Ru₆CuRhAl₁₆ in C2/m, No. 12
functional: optB86b-vdW
remark: doubtful: it includes the strain energy of another functional's geometry
mixing energy relative to Ru₃CuAl₈ and Ru₃RhAl₈ in the Immm structure: -3.545 meV/atom